Computed values

r²SCAN + spin-orbit coupling + Boltzmann transport with a constant mean free path gives rock-salt zirconium monophosphide (r2SCAN-optimized geometry) (remark: the same calculation in r2SCAN missed its lab check) an apparent Hall density at T = 295 K based on the magnitude of the average RH of 3.38 ×10²² cm⁻³ and a Hall-effect mobility at 295 K per nm of carrier mean free path of 1.94 cm²/(V s). r²SCAN + spin-orbit coupling + Boltzmann transport with a constant mean free path gives Ni2Ge (dinickel germanide) (P6_3/mmc, hexagonal) (r2SCAN-optimized geometry) (remark: the same calculation in r2SCAN missed its lab check; the lattice has imaginary phonons at 295 K in one or more functionals) an apparent Hall density at T = 295 K based on the magnitude of the average RH of 8.82 ×10²² cm⁻³ and a Hall-effect mobility at 295 K per nm of carrier mean free path of 0.833 cm²/(V s). r²SCAN + spin-orbit coupling + Boltzmann transport with a constant mean free path gives C14 Laves phase Au2K (r2SCAN-optimized geometry) (remark: the same calculation in r2SCAN missed its lab check) an apparent Hall density at T = 295 K based on the magnitude of the average RH of 2.96 ×10²² cm⁻³ and a Hall-effect mobility at 295 K per nm of carrier mean free path of 1.01 cm²/(V s). r²SCAN + spin-orbit coupling + Boltzmann transport with a constant mean free path gives IrSn2 (Fm-3m, cubic) (r2SCAN-optimized geometry) (remark: the same calculation in r2SCAN missed its lab check) an apparent Hall density at T = 295 K based on the magnitude of the average RH of 2.42 ×10²² cm⁻³ and a Hall-effect mobility at 295 K per nm of carrier mean free path of 2.01 cm²/(V s). r²SCAN + spin-orbit coupling + Boltzmann transport with a constant mean free path predicts that In2Pd8Se (P4/mmm, tetragonal) (r2SCAN-optimized geometry) (remark: the same calculation in r2SCAN missed its lab check) has an apparent Hall density at T = 295 K based on the magnitude of the average RH of 1.21 ×10²² cm⁻³ and a Hall-effect mobility at 295 K per nm of carrier mean free path of 1.77 cm²/(V s). LAK + Boltzmann transport with a constant mean free path predicts that CrSi2-type tantalum digermanide (r2SCAN-optimized geometry) (remark: the same calculation in r2SCAN missed its lab check) has an apparent Hall density at T = 295 K based on the magnitude of the average RH of 1.57 ×10²² cm⁻³ and a Hall-effect mobility at 295 K per nm of carrier mean free path of 2.28 cm²/(V s). HSE06 + Boltzmann transport with a constant mean free path gives Ir2La3 (R-3, rhombohedral) (r2SCAN-optimized geometry) (remark: the same calculation in r2SCAN missed its lab check; the structure isn't fully relaxed) an apparent Hall density at T = 295 K based on the magnitude of the average RH of 0.948 ×10²² cm⁻³ and a Hall-effect mobility at 295 K per nm of carrier mean free path of 2.14 cm²/(V s). LAK + Boltzmann transport with a constant mean free path gives Be5Hf (P6/mmm, hexagonal) (r2SCAN-optimized geometry) (remark: the same calculation in r2SCAN missed its lab check) an apparent Hall density at T = 295 K based on the magnitude of the average RH of 1.37 ×10²² cm⁻³ and a Hall-effect mobility at 295 K per nm of carrier mean free path of 2.54 cm²/(V s). HSE06 + Boltzmann transport with a constant mean free path predicts that AuCdSr (Pnma, orthorhombic) (r²SCAN meta-GGA geometry, axes labelled c, a, b from longest to shortest) (remark: the same calculation in r2SCAN missed its lab check) has an apparent Hall density at T = 295 K based on the magnitude of the average RH of 4.60 ×10²² cm⁻³ and a Hall-effect mobility at 295 K per nm of carrier mean free path of 0.735 cm²/(V s). r²SCAN + spin-orbit coupling + Boltzmann transport with a constant mean free path gives HfSb2 (hafnium diantimonide) (P4/nmm, tetragonal) (r2SCAN-optimized geometry) (remark: the same calculation in r2SCAN missed its lab check; may not be converged; so anisotropic that a polycrystal's value can lie far from the mean) an apparent Hall density at T = 295 K based on the magnitude of the average RH of 4.20 ×10²² cm⁻³ and a Hall-effect mobility at 295 K per nm of carrier mean free path of 0.708 cm²/(V s). r²SCAN + spin-orbit coupling + Boltzmann transport with a constant mean free path predicts that Sc2Au2Sn (P4/mbm) (r2SCAN structure) (remark: the same calculation in r2SCAN missed its lab check; so anisotropic that a polycrystal's value can lie far from the mean) has an apparent Hall density at T = 295 K based on the magnitude of the average RH of 2.36 ×10²² cm⁻³ and a Hall-effect mobility at 295 K per nm of carrier mean free path of 1.38 cm²/(V s). HSE06 + Boltzmann transport with a constant mean free path predicts that Ag2Na (Fd-3m, cubic) (r2SCAN-optimized geometry) (remark: the same calculation in r2SCAN missed its lab check) has an apparent Hall density at T = 295 K based on the magnitude of the average RH of 3.55 ×10²² cm⁻³ and a Hall-effect mobility at 295 K per nm of carrier mean free path of 1.27 cm²/(V s).